We ran PBEsol on HSE06 geometries on the Nb-H pair (Nb_Hf–H_i) in monoclinic HfO2 (space group P2_1/c) (charge -1, spin 1/2, about C1 symmetry, nucleus: Hf with 7 O at 2.07 to 2.26 Å, 3.5 Å from the atom with the most spin) (remark: hardly checked against measurements for such a metal; the isotropic part lacks core polarization) and found that its A_iso(¹⁷⁷Hf) is 9.98 MHz and its ¹⁷⁷Hf anisotropic hyperfine parameter b (A∥ = a + 2b) is -0.20 MHz.

When the La-Si pair (La_Hf–Si_Hf) in ordered Hf0.5Zr0.5O2 (space group Pc) (polar orthorhombic phase, Hf and Zr in alternate (001) planes, charge 0, spin 1/2, about C1 symmetry, nucleus: Hf with 7 O at 2.07 to 2.20 Å, 2.14 Å from the atom with the most spin) is calculated with PBEsol on HSE06 geometries (remark: a lower, rearranged state exists; the isotropic part lacks core polarization), the A_iso(¹⁷⁷Hf) is -12.2 MHz and the ¹⁷⁷Hf anisotropic hyperfine parameter b (A∥ = a + 2b) is -0.38 MHz.

We ran DD-PBE0 on HSE06 geometries on the B-P pair (B_Si–P_Si) in HfSiO4 (space group I4_1/amd) (charge +1, spin 1/2, about Cs symmetry, nucleus: Hf with 8 O at 2.06 to 2.32 Å, 2.32 Å from the atom with the most spin) (remark: the isotropic part lacks core polarization) and found that its A_iso(¹⁷⁷Hf) is -10.8 MHz and its ¹⁷⁷Hf anisotropic hyperfine parameter b (A∥ = a + 2b) is -0.72 MHz.